formula, space group, system, method, remark, result
Zr2VSi2, No. 127, "neutral vanadium on the silicon site, supercell size: 30 atoms", r2SCAN, -, D(E) averaged from about 0.4 eV below to about 0.4 eV above E_F 0.717 states/eV per atom
NbWPd2Si2, No. 11, -, PBEsol, -, cell volume per atom 14.5 Å3/atom
Ga4Al4AsSb7, P1, "neutral Ga-on-Al antisite (site 4 of 4), 32-atom cell", r2SCAN, -, average outward relaxation of the first-neighbor shell around the defect -0.006 Å; largest displacement of a host atom 0.010 Å
TiSb4, No. 65, -, r2SCAN, -, D(E) averaged from about 0.4 eV below to about 0.4 eV above E_F 0.692 states/eV per atom; Γ-point frequency of the computational cell's topmost phonon branch 197.3 1/cm
CaF2-type NiSi2, -, -, AM05, -, D(E) averaged from about 0.4 eV below to about 0.4 eV above E_F 0.290 states/eV per atom
Zr2TiN2, No. 12, -, PET-OMAD-S (machine-learned potential), -, lowest Γ-point phonon frequency excluding acoustic modes (imaginary reported as negative) 166.3 1/cm
Mg6RhIn2, No. 157, -, vdW-DF2, doubtful, D(E) averaged from about 0.4 eV below to about 0.4 eV above E_F 0.383 states/eV per atom
MgHgZnS3, No. 156, "indium replacing mercury (InHg) (site 2 of 2), on 1 of 8 sublattice sites", LDA, "doubtful: the moment doesn't fit the electron count, so bands are partly filled on this k-mesh", total spin moment per cell 0.550 μB; largest on-site spin moment 0.031 μB
TaW2, P63/mmc, -, HSE06, -, ΔH_f 0.08 eV atom⁻¹
SrAg2GeSi, No. 107, "(100) surface plane, thickness t = 4.4 Å", r²SCAN+rVV10, -, E_surf 1.15 J m⁻²
Ca2Y2Au3, No. 166, "(0001) surface plane, thickness t = 16.3 Å", PBEsol, -, D(E) averaged from about 0.2 eV below to about 0.2 eV above E_F 0.798 states/eV per atom
NaBi3O4Br2, No. 38, -, HSE06, -, calculated bandgap 3.22 eV
GaSiGe2C3N, No. 6, -, PET-OMAD-S (machine-learned potential), -, cell volume per atom 11.4 Å3/atom
Ni2In2Bi, P3m1, -, HLE17, -, D(E) averaged from about 0.4 eV below to about 0.4 eV above E_F 0.455 states/eV per atom
Co4Ni3, No. 176, -, PBEsol, -, elastic stiffness c13 136.2 GPa; elastic stiffness c33 449.6 GPa; elastic stiffness c44 92.54 GPa; largest on-site spin moment 1.675 μB; Poisson's ratio (Hill) 0.297; polycrystalline longitudinal sound velocity 6.405 km s⁻¹
BaRuP, No. 129, -, PET-MAD-S 1.6 (machine-learned potential), -, incompressibility 36 GPa
Fe5Si, No. 123, "(101) surface plane, thickness t = 10.6 Å", mBEEF, -, D(E) averaged from about 0.2 eV below to about 0.2 eV above E_F 0.607 states/eV per atom; spin polarization around the Fermi energy -46.23 %; largest on-site spin moment 2.957 μB
Hf2N, No. 58, "(001) surface plane, thickness t = 9.6 Å", r²SCAN+D3(BJ)-ATM, -, vacuum work function 3.27 eV
Fe4Ni, R-3m, "(10-11) surface, 8.4 Å film", r2SCAN, -, D(E) averaged from about 0.2 eV below to about 0.2 eV above E_F 0.865 states/eV per atom; spin polarization around the Fermi energy -67.30 %; largest on-site spin moment 3.112 μB
FeSi, -, "film, in (110) orientation,, thickness of about 14 Å, with substitution of the outermost Fe by Ru", HISS, -, D(E) averaged from about 0.2 eV below to about 0.2 eV above E_F 0.150 states/eV per atom
Hf5In3, No. 65, "neutral hafnium vacancy defect (VHf) (site 1 of 3), 32-atom cell, In-rich growth conditions", HSE06, doubtful: it includes the strain energy of another functional's geometry, defect formation energy 1.59 eV
Ti5RhCo4, P4/mmm, "(110) surface, 8.3 Å film", r2SCAN, doubtful: it includes the strain energy of another functional's geometry, E_surf 2.11 J m⁻²
Sr2Pd2In3, No. 12, -, PBEsol, -, D(E) averaged from about 0.2 eV below to about 0.2 eV above E_F 0.487 states/eV per atom; shear modulus (VRH average) 25.94 GPa; VRH-averaged elastic modulus E 67.58 GPa; Poisson's ratio (Hill) 0.302; polycrystalline longitudinal sound velocity 3.586 km s⁻¹; shear sound speed (polycrystalline) 1.909 km s⁻¹
HfTiZnGa, I-4m2, "(100) surface, 6.2 Å film", r²SCAN+SOC, -, D(E) averaged from about 0.2 eV below to about 0.2 eV above E_F 1.064 states/eV per atom